First-principles data

- bare m-HfO<sub>2</sub>(001) surface, ordered monolayer of the carboxylic acid C13H10O2 (R-COOH → RCOO* + H*, R = biphenyl-4-yl, H* on a surface anion), coverage 2.53 molecules nm⁻², 2 per surface cell: rev-vdW-DF2 (remark: this kind of calculation missed its lab check; such changes were mostly too negative; the surface may rebuild to a lower form; includes a rearrangement of the surface) vacuum level shift ΔE<sub>vac</sub> on coating, excluding band bending -1.87 eV
- amorphous Ga-Zn oxide (Ga:Zn = 2:1), Ga atom (bonded to 4 O; 3.72 Å from the defect) at an O vacancy holding one H (charge +1; as H on metal; the missing O was bonded to 2 Ga and 1 Zn; nearest metals Ga at 1.8 Å, Zn at 2.1 Å, Ga at 2.7 Å, Ga at 3.6 Å and Ga at 3.6 Å): LAK on r2SCAN geometries (remark: such values missed their lab check; a learned potential made the glass) ⁷¹Ga quadrupole coupling constant (C_Q) 23.9 MHz